Relaxed structures from a DFT study of Ge on Al's site at the Al core of the 30° Shockley partial in AlSb (F-43m)

They can include metastable forms and reference structures, such as a clean host or a free molecule. Learned potentials proposed many of the starting structures, and made any amorphous part.

The defect in the dipole's cell (Al287GeSb288, net moment 1 μB), relaxed in r2SCAN:
576
Lattice="23.3494 -21.4254 1.0394 22.1577 21.4254 -0.9375 0 0 17.4789" pbc="T T T"
Sb 13.61 10.244 -0.402
Al 16.152 11.126 -0.264
Al 31.291 11.146 -0.327
Sb 18.729 6.682 -0.215
Sb 26.304 6.673 -0.18
Al 21.256 7.564 -0.178
Al 28.812 7.568 -0.238
Sb 21.228 10.238 -0.191
Sb 28.787 10.234 -0.24
Al 23.752 11.127 -0.184
Sb 16.182 13.808 -0.234
Al 18.721 14.694 -0.155
Al 26.275 14.694 -0.175
Al 26.382 4.003 -0.121
Sb 23.756 13.801 -0.143
Sb 18.787 17.371 -0.06
Sb 26.301 17.367 -0.09
Al 24.009 0.434 0.035
Al 16.569 0.45 0.035
Al 21.324 18.28 -0.032
Sb 14.112 -0.491 0.103
Al 14.143 -3.171 0.289
Al 29.278 -3.113 0.253
Sb 31.911 -7.563 0.421
Sb 34.465 -3.917 0.417
Al 11.69 -6.864 0.499
Al 34.444 -6.624 0.523
Sb 11.711 -4.236 0.506
Sb 9.139 -7.628 0.648
Al 6.65 -3.149 0.784
Al 37.026 -3.078 0.909
Sb 6.7 -0.459 0.968
Al 4.248 0.481 1.059
Sb 44.876 -0.464 1.176
Al 42.386 0.447 1.239
Sb 4.606 3.141 1.327
Sb 37.2 -0.414 1.365
Al 7.181 4.003 1.409
Sb 7.237 6.686 1.5
Al 37.605 4.097 1.599
Sb 37.63 6.749 1.667
Al 9.79 7.544 1.698
Sb 12.44 3.07 1.818
Sb 35.083 3.263 1.822
Al 32.567 7.619 1.833
Sb 32.574 10.277 1.826
Al 12.343 11.166 1.759
Al 14.968 3.999 1.947
Sb 14.911 6.678 1.864
Sb 30.08 6.69 1.94
Sb 17.429 10.244 1.934
Sb 10.437 -0.673 2.014
Al 30.163 4.024 2.023
Sb 22.526 6.674 2.015
Al 17.445 7.566 1.957
Al 25.042 7.563 2.007
Sb 25.012 10.234 1.997
Al 19.961 11.129 1.992
Al 27.528 11.123 1.956
Sb 19.978 13.806 2.033
Sb 27.524 13.791 1.992
Sb 32.736 -0.467 2.13
Sb 20.081 3.114 2.062
Sb 27.663 3.108 2.058
Al 22.599 4.001 2.078
Al 22.505 14.699 2.053
Sb 22.557 17.374 2.146
Al 25.082 18.283 2.122
Sb 25.306 -0.457 2.218
Al 12.827 0.439 2.227
Al 20.253 0.446 2.231
Al 27.814 0.435 2.183
Sb 17.755 -0.453 2.268
Sb 20.395 -18.298 2.4
Al 22.918 -17.389 2.364
Sb 22.991 -14.713 2.444
Al 22.995 -6.687 2.448
Sb 22.933 -4.013 2.374
Al 17.884 -3.126 2.394
Al 25.454 -3.128 2.38
Al 17.988 -13.797 2.507
Al 25.521 -13.823 2.456
Sb 17.981 -11.13 2.534
Sb 25.547 -11.145 2.484
Al 28.08 -10.262 2.533
Al 20.5 -10.244 2.484
Sb 20.475 -7.573 2.465
Sb 28.072 -7.583 2.501
Al 15.429 -6.709 2.541
Sb 15.386 -4.038 2.484
Sb 30.564 -4.014 2.481
Al 33.093 -3.097 2.536
Al 30.605 -6.694 2.581
Al 10.409 -3.284 2.626
Al 35.054 0.694 2.593
Sb 33.165 -11.182 2.688
Al 12.944 -10.294 2.673
Sb 12.932 -7.64 2.7
Sb 35.716 -7.56 2.741
Al 7.879 -6.749 2.85
Sb 7.891 -4.088 2.919
Al 38.265 -6.706 2.98
Al 8.169 0.442 3.045
Sb 38.323 -4.025 3.072
Al 40.886 -3.147 3.173
Sb 3.058 -0.46 3.241
Al 0.572 0.458 3.304
Sb 41.144 -0.476 3.406
Al 38.651 0.392 3.508
Sb 8.505 3.076 3.576
Sb 38.781 3.097 3.75
Al 11.085 3.91 3.942
Sb 11.074 6.616 3.91
Al 36.373 7.624 3.871
Al 33.834 4.201 4.02
Sb 33.832 6.832 4.007
Al 13.609 7.55 4.026
Sb 13.612 10.247 3.969
Al 31.31 11.143 4.039
Al 28.822 7.579 4.138
Sb 28.797 10.246 4.128
Al 16.151 11.135 4.108
Sb 16.173 13.82 4.141
Sb 16.264 3.112 4.171
Sb 31.415 3.102 4.183
Al 18.793 4.002 4.229
Al 26.391 4.002 4.244
Sb 18.726 6.677 4.156
Sb 26.315 6.675 4.188
Al 21.253 7.563 4.193
Sb 21.231 10.239 4.178
Al 23.755 11.131 4.186
Sb 23.768 13.806 4.225
Al 18.714 14.698 4.221
Al 26.289 14.703 4.194
Al 31.512 0.404 4.337
Sb 23.881 3.11 4.269
Sb 18.772 17.376 4.322
Sb 26.342 17.38 4.275
Al 21.31 18.281 4.345
Sb 21.537 -0.451 4.415
Sb 29.016 -0.464 4.412
Al 16.444 0.446 4.419
Al 24.04 0.439 4.395
Sb 24.159 -18.29 4.542
Al 21.661 -3.123 4.549
Sb 13.938 -0.471 4.501
Al 19.134 -17.398 4.596
Al 26.701 -17.388 4.56
Sb 26.78 -14.711 4.643
Al 21.735 -13.822 4.637
Sb 24.26 -7.58 4.643
Sb 19.151 -4.015 4.582
Sb 26.73 -4.024 4.588
Al 29.255 -3.128 4.632
Sb 19.214 -14.719 4.677
Al 29.323 -13.831 4.716
Sb 21.751 -11.145 4.667
Sb 29.359 -11.145 4.731
Al 24.277 -10.256 4.665
Al 16.725 -10.246 4.731
Sb 16.699 -7.58 4.718
Al 19.211 -6.686 4.651
Al 26.788 -6.699 4.672
Al 14.106 -3.142 4.655
Sb 14.217 -11.15 4.833
Al 31.9 -10.259 4.849
Sb 31.915 -7.561 4.79
Sb 34.483 -3.915 4.783
Al 11.644 -6.709 4.868
Al 34.45 -6.623 4.891
Sb 11.611 -4.031 4.875
Sb 9.139 -7.617 5.015
Al 6.71 -3.146 5.15
Al 35.113 0.738 5.222
Al 37.063 -3.104 5.26
Sb 6.936 -0.465 5.265
Al 4.421 0.453 5.379
Sb 44.814 -0.461 5.572
Al 42.318 0.448 5.646
Sb 37.413 -0.472 5.713
Sb 4.634 3.126 5.686
Al 7.201 3.988 5.761
Sb 7.249 6.676 5.857
Al 37.605 4.093 5.959
Sb 37.633 6.75 6.029
Sb 35.113 3.251 6.127
Al 9.797 7.539 6.064
Al 12.343 11.168 6.129
Sb 12.414 3.055 6.198
Sb 14.904 6.667 6.237
Al 32.573 7.645 6.218
Sb 32.567 10.298 6.22
Al 14.949 3.983 6.324
Al 30.138 4.017 6.349
Sb 30.086 6.69 6.31
Al 17.44 7.56 6.326
Sb 17.429 10.24 6.301
Al 27.53 11.123 6.326
Sb 20.084 3.115 6.431
Sb 27.641 3.109 6.439
Al 22.603 4.001 6.445
Sb 22.528 6.673 6.383
Al 25.045 7.561 6.373
Sb 25.014 10.233 6.365
Al 19.962 11.126 6.361
Sb 19.984 13.803 6.398
Sb 27.524 13.79 6.366
Al 22.512 14.7 6.418
Sb 32.968 -0.389 6.467
Sb 22.572 17.376 6.505
Al 25.099 18.289 6.48
Sb 17.757 -0.451 6.596
Sb 25.273 -0.462 6.61
Al 20.255 0.446 6.576
Al 27.77 0.436 6.584
Al 22.901 -17.39 6.735
Sb 22.926 -4.016 6.749
Al 12.65 0.415 6.681
Sb 20.371 -18.297 6.77
Sb 22.987 -14.714 6.815
Al 25.517 -13.818 6.827
Sb 20.47 -7.572 6.84
Al 22.99 -6.688 6.822
Sb 15.374 -4.028 6.838
Sb 30.591 -3.989 6.844
Al 17.873 -3.122 6.753
Al 25.445 -3.132 6.754
Al 17.984 -13.794 6.875
Sb 17.982 -11.127 6.908
Sb 25.549 -11.14 6.853
Al 28.084 -10.255 6.904
Al 20.499 -10.243 6.857
Sb 28.083 -7.573 6.87
Al 15.425 -6.697 6.902
Al 30.619 -6.675 6.949
Al 33.123 -3.044 6.888
Al 12.937 -10.276 7.018
Sb 12.924 -7.62 7.016
Sb 33.167 -11.186 7.056
Sb 35.711 -7.558 7.114
Al 10.39 -3.233 7.144
Al 7.876 -6.746 7.225
Sb 7.883 -4.09 7.317
Al 38.257 -6.699 7.362
Sb 38.303 -4.014 7.47
Sb 3.121 -0.452 7.545
Al 40.864 -3.136 7.555
Sb 10.425 -0.645 7.613
Al 0.625 0.456 7.628
Al 8.057 0.454 7.556
Sb 41.042 -0.457 7.824
Al 38.539 0.476 7.965
Sb 8.47 3.095 7.963
Sb 38.777 3.15 8.139
Al 36.365 7.627 8.229
Al 11.062 3.905 8.317
Al 33.86 4.07 8.349
Sb 11.068 6.612 8.284
Sb 13.612 10.245 8.338
Sb 33.855 6.737 8.355
Al 13.603 7.548 8.395
Al 31.292 11.16 8.413
Sb 16.273 3.108 8.54
Sb 31.39 3.136 8.532
Sb 18.729 6.682 8.525
Al 28.818 7.567 8.502
Sb 21.231 10.239 8.549
Sb 28.791 10.236 8.5
Al 16.152 11.128 8.475
Sb 16.182 13.812 8.504
Al 31.611 0.474 8.615
Sb 23.869 3.106 8.645
Al 18.795 4.007 8.597
Al 26.378 4.002 8.618
Sb 26.308 6.673 8.56
Al 21.256 7.564 8.562
Al 23.755 11.129 8.555
Sb 23.762 13.804 8.596
Al 18.722 14.697 8.584
Al 26.281 14.702 8.564
Sb 26.319 17.375 8.649
Sb 29.105 -0.452 8.744
Sb 18.79 17.374 8.678
Al 21.33 18.282 8.706
Sb 14.057 -0.468 8.834
Sb 21.492 -0.452 8.793
Al 16.526 0.443 8.783
Al 23.999 0.435 8.776
Sb 24.166 -18.291 8.901
Al 26.71 -17.393 8.915
Al 21.644 -3.123 8.919
Al 19.141 -17.391 8.978
Sb 19.214 -14.713 9.047
Sb 26.786 -14.715 9.004
Al 21.735 -13.819 9.008
Sb 21.757 -11.143 9.036
Al 24.281 -10.253 9.035
Sb 24.267 -7.577 9.011
Al 19.196 -6.683 9.022
Al 26.796 -6.692 9.039
Sb 19.131 -4.011 8.952
Sb 26.743 -4.016 8.954
Al 14.112 -3.143 9.026
Al 29.27 -3.12 8.992
Al 29.331 -13.842 9.076
Sb 29.361 -11.154 9.097
Al 16.711 -10.244 9.099
Sb 16.681 -7.574 9.089
Sb 14.196 -11.134 9.197
Al 31.9 -10.262 9.216
Sb 31.912 -7.564 9.16
Al 11.682 -6.815 9.244
Sb 34.463 -3.911 9.155
Al 34.443 -6.619 9.262
Sb 11.676 -4.188 9.252
Sb 9.14 -7.615 9.388
Al 6.671 -3.127 9.527
Al 37.021 -3.067 9.652
Sb 6.756 -0.442 9.715
Al 4.292 0.47 9.787
Sb 44.885 -0.462 9.91
Al 42.389 0.448 9.973
Sb 37.184 -0.403 10.114
Sb 4.61 3.135 10.062
Al 7.183 3.998 10.141
Sb 7.24 6.683 10.237
Al 37.578 4.089 10.359
Sb 37.624 6.747 10.393
Al 9.793 7.539 10.435
Al 32.578 7.635 10.535
Al 12.343 11.166 10.498
Sb 12.43 3.057 10.563
Sb 35.069 3.272 10.556
Sb 14.908 6.673 10.604
Sb 32.569 10.29 10.57
Al 14.954 3.991 10.686
Al 30.146 4.011 10.731
Sb 30.091 6.685 10.675
Al 17.442 7.564 10.696
Al 25.042 7.561 10.744
Sb 17.429 10.243 10.673
Sb 25.013 10.232 10.737
Al 19.961 11.129 10.731
Al 27.528 11.124 10.693
Sb 27.523 13.791 10.732
Sb 20.077 3.114 10.805
Sb 27.649 3.107 10.804
Al 22.597 3.999 10.82
Sb 22.524 6.672 10.755
Sb 19.979 13.806 10.771
Al 22.507 14.701 10.79
Sb 10.372 -0.656 10.911
Sb 32.749 -0.452 10.862
Al 27.81 0.435 10.913
Sb 22.563 17.376 10.883
Al 25.09 18.286 10.858
Sb 25.303 -0.46 10.954
Sb 17.727 -0.449 11.017
Al 12.754 0.416 10.991
Al 20.232 0.444 10.974
Sb 20.389 -18.297 11.139
Al 22.915 -17.392 11.102
Sb 22.93 -4.015 11.111
Al 17.868 -3.12 11.136
Al 25.45 -3.13 11.117
Sb 22.993 -14.716 11.181
Al 17.979 -13.797 11.244
Al 25.523 -13.825 11.193
Sb 25.548 -11.147 11.222
Al 20.498 -10.244 11.222
Sb 20.473 -7.573 11.202
Sb 28.074 -7.584 11.239
Al 22.993 -6.687 11.186
Sb 15.366 -4.021 11.221
Sb 30.566 -4.012 11.218
Sb 17.98 -11.13 11.27
Al 28.082 -10.264 11.27
Al 15.418 -6.692 11.282
Al 30.606 -6.692 11.319
Al 33.092 -3.082 11.272
Sb 33.166 -11.186 11.427
Al 12.937 -10.275 11.408
Sb 12.921 -7.618 11.442
Al 10.395 -3.235 11.407
Al 35.055 0.736 11.366
Sb 35.716 -7.559 11.478
Al 7.876 -6.745 11.592
Al 38.265 -6.705 11.718
Sb 7.889 -4.088 11.668
Sb 38.324 -4.023 11.809
Al 40.887 -3.146 11.91
Al 8.174 0.436 11.871
Sb 3.08 -0.457 11.974
Al 0.589 0.455 12.038
Sb 41.144 -0.474 12.142
Al 38.649 0.394 12.247
Sb 8.485 3.085 12.326
Sb 38.786 3.098 12.498
Al 36.372 7.623 12.591
Al 11.066 3.902 12.676
Al 33.83 4.202 12.73
Sb 11.072 6.61 12.653
Sb 33.83 6.832 12.725
Sb 13.611 10.244 12.708
Al 13.605 7.546 12.764
Al 16.149 11.132 12.846
Al 31.309 11.139 12.781
Sb 16.255 3.105 12.911
Sb 31.413 3.1 12.902
Sb 18.722 6.673 12.896
Sb 26.315 6.673 12.927
Al 21.249 7.56 12.932
Al 28.822 7.578 12.858
Sb 21.228 10.236 12.917
Sb 28.796 10.245 12.867
Al 23.752 11.129 12.924
Sb 16.174 13.818 12.878
Al 26.285 14.701 12.933
Sb 23.881 3.109 13.014
Al 18.785 3.998 12.969
Al 26.391 4.001 12.987
Sb 23.764 13.804 12.964
Al 18.714 14.697 12.958
Sb 26.334 17.378 13.019
Sb 21.537 -0.453 13.148
Sb 29.014 -0.466 13.144
Al 24.04 0.438 13.13
Al 31.509 0.403 13.061
Sb 18.773 17.374 13.059
Al 21.31 18.28 13.081
Al 16.417 0.438 13.181
Sb 24.163 -18.291 13.278
Al 19.138 -17.398 13.343
Al 26.704 -17.39 13.292
Sb 19.15 -4.017 13.316
Sb 26.73 -4.026 13.325
Al 21.659 -3.124 13.286
Sb 13.899 -0.471 13.277
Sb 19.216 -14.72 13.41
Sb 26.782 -14.712 13.381
Al 21.737 -13.822 13.373
Al 29.324 -13.83 13.45
Sb 21.752 -11.145 13.404
Al 24.278 -10.257 13.403
Sb 24.26 -7.581 13.38
Al 19.211 -6.687 13.388
Al 26.789 -6.701 13.409
Al 14.095 -3.139 13.408
Al 29.254 -3.129 13.366
Sb 29.359 -11.145 13.469
Al 16.724 -10.246 13.464
Sb 16.698 -7.58 13.45
Sb 31.916 -7.561 13.529
Sb 34.484 -3.914 13.518
Sb 14.217 -11.152 13.561
Al 31.901 -10.259 13.586
Al 11.64 -6.709 13.626
Al 34.451 -6.623 13.628
Sb 11.601 -4.031 13.642
Sb 9.137 -7.623 13.759
Al 6.7 -3.152 13.891
Al 37.066 -3.112 14
Sb 6.899 -0.47 14.049
Al 35.102 0.686 13.994
Al 4.397 0.456 14.145
Sb 44.82 -0.462 14.303
Al 42.324 0.447 14.378
Sb 4.627 3.13 14.428
Sb 37.427 -0.482 14.46
Al 7.189 4.005 14.497
Sb 7.244 6.687 14.601
Al 37.624 4.099 14.713
Sb 37.638 6.75 14.753
Al 9.794 7.542 14.801
Sb 12.394 3.04 14.947
Sb 35.11 3.238 14.854
Al 32.561 7.627 14.921
Al 12.343 11.167 14.868
Sb 14.896 6.657 14.977
Sb 30.075 6.694 15.045
Sb 17.424 10.234 15.04
Sb 32.571 10.282 14.965
Al 14.939 3.97 15.062
Al 30.148 4.029 15.054
Sb 22.526 6.672 15.122
Al 17.433 7.553 15.065
Al 25.043 7.561 15.11
Sb 25.01 10.231 15.105
Al 19.958 11.122 15.099
Al 27.526 11.118 15.063
Sb 19.98 13.799 15.137
Sb 27.517 13.784 15.106
Sb 32.946 -0.41 15.203
Sb 20.084 3.114 15.169
Sb 27.655 3.108 15.185
Al 22.602 4 15.186
Al 22.507 14.697 15.156
Sb 22.563 17.373 15.245
Al 25.086 18.286 15.219
Sb 17.774 -0.459 15.329
Sb 25.276 -0.462 15.345
Al 20.267 0.445 15.313
Al 27.772 0.434 15.315
Sb 20.384 -18.298 15.509
Al 22.911 -17.389 15.473
Sb 22.929 -4.016 15.486
Al 17.883 -3.13 15.494
Al 25.448 -3.132 15.491
Al 12.655 0.412 15.504
Sb 22.988 -14.713 15.552
Al 17.994 -13.795 15.609
Al 25.518 -13.817 15.564
Sb 17.982 -11.129 15.642
Sb 25.549 -11.139 15.592
Al 28.084 -10.255 15.643
Al 20.501 -10.245 15.594
Sb 20.473 -7.574 15.576
Sb 28.082 -7.574 15.609
Al 15.432 -6.711 15.641
Al 22.992 -6.689 15.559
Sb 15.384 -4.041 15.571
Sb 30.588 -3.992 15.582
Al 33.123 -3.063 15.63
Al 30.617 -6.678 15.687
Sb 33.166 -11.184 15.796
Al 12.943 -10.297 15.751
Sb 12.934 -7.644 15.753
Sb 35.712 -7.559 15.852
Al 10.379 -3.281 15.925
Al 7.872 -6.763 15.964
Al 38.259 -6.705 16.1
Sb 7.866 -4.106 16.06
Sb 38.307 -4.022 16.208
Al 40.867 -3.14 16.293
Sb 3.093 -0.455 16.298
Al 7.991 0.475 16.324
Al 0.605 0.458 16.372
Sb 10.367 -0.666 16.533
Sb 41.057 -0.461 16.56
Al 38.556 0.463 16.701
Sb 8.458 3.108 16.704
Sb 38.796 3.139 16.875
Sb 11.063 6.619 17.025
Al 36.398 7.603 16.966
Al 11.055 3.916 17.059
Ge 33.876 4.071 17.092
Sb 33.852 6.744 17.094
Al 13.602 7.548 17.135
Sb 16.277 3.109 17.276
Sb 31.397 3.134 17.263
Al 18.799 4.008 17.334
Al 31.629 0.448 17.359
Sb 23.874 3.106 17.384
Sb 21.505 -0.455 17.529
Sb 29.106 -0.436 17.482
Sb 24.166 -18.29 17.644
Al 19.158 -17.388 17.715
Al 26.707 -17.389 17.656
Sb 26.782 -14.711 17.745
Al 21.739 -13.817 17.747
Sb 24.27 -7.573 17.75
Sb 19.14 -4.02 17.69
Sb 26.748 -4.008 17.693
Al 21.651 -3.126 17.658
Sb 19.217 -14.712 17.785
Al 29.326 -13.836 17.819
Sb 21.758 -11.141 17.775
Sb 29.359 -11.15 17.839
Al 16.712 -10.261 17.837
Al 24.283 -10.25 17.774
Sb 16.686 -7.591 17.826
Al 19.201 -6.693 17.76
Al 26.799 -6.687 17.778
Sb 14.19 -11.157 17.936
Al 31.899 -10.261 17.956
